First-principles data

We ran r2SCAN+SOC on a neutral In-on-Al antisite (In(Al)) in ordered V₂In₀.₅Al₀.₅C (P6̄m2, No. 187) (32-atom cell, chemical potentials of the pure elements) (remark: doubtful: it includes the strain energy of another functional's geometry) and found that its formation energy is 0.66 eV.

When a (101)-oriented surface of Ti₄MoIr₅ (P4/mmm, No. 123) (8.5 Å thick) is calculated with DFT-LDA (remark: doubtful: it includes the strain energy of another functional's geometry), the surface energy is 3.29 J/m².

When the (010) surface of CdHg2Zn2Te5 (R3m) (6.7 Å film) is calculated with HSE06 hybrid DFT, the theoretical smallest direct gap is 1.918 eV.

We ran r2SCAN meta-GGA on Pb at the Bi position (PbBi) in rhombohedral double perovskite Ba₂BiTaO₆ (sublattice concentration 1/4) (remark: doubtful) and found that its net spin moment of the cell is 0.407 μB and its largest spin moment on one atom is 0.108 μB.

We ran PBEsol+DMFT on Cd at the Pd position (CdPd) in pyrite-type PdN₂ (Pa3̄, No. 205) (dopant: Cd, 25%) and found that its largest lasting moment of a d shell in the paramagnet is 0.014 μB and its largest instantaneous moment of a d shell is 0.904 μB.

We ran r2SCAN meta-GGA on Bi at the S position (BiS) in PtRh₂S₄ (I4₁/amd, No. 141) (sublattice concentration 1/16) and found that its density of states within about 0.4 eV of the Fermi level is 0.482 states/eV per atom.

When an ultrathin sheet of HfZrTiS₆ is calculated with DFT-LDA, the electron affinity is 5.81 eV.

When a (110)-oriented surface of Sc₃TiIr₄ (P4/mmm, No. 123) (6.6 Å thick) is calculated with HSE06 hybrid DFT (remark: doubtful), the density of states within about 0.2 eV of the Fermi level is 0.475 states/eV per atom.